DFT results

| compound | space group | system | functional | minimum W–W distance at maximum stress among atoms that are neighbors in the unstrained crystal [angstrom] | largest separation of initially neighboring tungsten atoms at the highest stress reached [angstrom] | smallest tungsten–rhenium separation at maximum stress between atoms that were neighbours at zero strain [angstrom] | max. W-Re interatomic distance at max. stress (zero-strain neighbor list) [angstrom] |
|---|---|---|---|---|---|---|---|
| wolfram | Im-3m | ordered alloy with Re substituting for 1 of 16 W atoms, neutral W15Re cell of symmetry Pm-3m, in tension along [100], other stresses relaxed | r2SCAN | 2.8 | 3.59 | 2.79 | 3.59 |